Calculated properties

gaseous AlEtCl, name: chloro(ethyl)aluminium; ωB97X-D3(BJ); zero-point vibrational energy: 1.797 eV
gaseous Au(PMe3)⁻, singlet, in loosely held pieces, anion of: (trimethylphosphine)gold; ωB97X-D3(BJ); zero-point vibrational energy: 3.097 eV